Calculated properties

- fluorinated (-111) surface of monoclinic HfO2 with 18.3 F atoms per nm², surface Hf atom (bonded to 4 F and 4 O; 2.2 Å below the adsorbate-free surface's top heavy atom) beside intact adsorbed EtSH, coverage 0.76 per nm²: r2SCAN ΔSCF on r2SCAN+rVV10 geometries (remark: its lab check passed, but had no case like this; the surface is metastable, as it has a lower form; its calibration, in a metal, may not carry over; a bond of the surface opens; less sure for a transition metal in a compound) Hf 4f7/2 core-electron binding energy (CEBE) from the adsorbate-free substrate's vacuum level on a scale anchored to one measured line 24.77 eV